Formula	Space group	Method	Remark	Enthalpy of mixing ΔH_mix from the Fm-3m end members SrCl2 and SrBr2 [meV/atom]
ordered SrBr0.25Cl1.75	P-43m	LDA	doubtful: it includes the strain energy of another functional's geometry	7.624
SrBrCl	F-43m	SCAN0	doubtful: it includes the strain energy of another functional's geometry	16.89